Simulation summary

Q: What does PBEsol on HSE06 geometries give for interstitial H (charge +1; 6.8 Å into the amorphous In3GaZn2O8 from the interface; nearest its centre are H at 0.0 Å, O at 1.0 Å and O at 1.7 Å) in a stack of amorphous Al2O3 on an amorphous In3GaZn2O8 substrate (remark: atoms' shifts narrowly missed their lab check; one small model of the interface)?
A: The initial-state Zn 2p binding-energy shift caused by the defect (one atom 3.4 Å from the defect's centre) is 0.30 eV, the initial-state In 3d binding-energy shift caused by the defect (one atom 3.5 Å from the defect's centre) is 0.18 eV and the initial-state O 1s binding-energy shift caused by the defect (one atom 3.5 Å from the defect's centre) is 0.21 eV.